DFT results

| Formula | Symmetry | Functional | Result |
|---|---|---|---|
| Y2NiB4O10 | P2_1/c | hybrid DFT (HSE06) | calculated band gap 5.25 eV |
| SrMgAu11 | C2/m | DFT (r2SCAN) | absorptive part ε2 of the interband dielectric function averaged from 800 to 2500 nm 45 |
| Y3Cu4Si4 | Immm | DFT (r2SCAN) | CIELAB lightness 70; CIELAB a* 7; CIELAB b* 6; C* (CIELAB color) 9 |
| MnCu4Au3 | Pmma | DFT (r2SCAN) | Fermi-level density of states g(EF) in the presence of SOC 0.29 per eV per atom |